First-principles data

Formula & System & Theory & Mean length of its Si–Si bonds with the surface prior to the kick [Å] & Initial Si-F bond length within the group [Å] & Summed Bader atomic charges of the moiety before the momentum kick [e] \\
\hline
F/Si(100)-(2×1) (two F per dimer, one on each atom) & recoil ejection of SiF from the surface, kick 50° from the outward normal at a random open azimuth to the group SiF as a whole, which has 3 Si-Si bonds to the surface and whose Si lies 1.51 Å below the highest atom, 1.18 nm² cell at 0 K & r2SCAN & 2.37 & 1.61 & -0.03 \\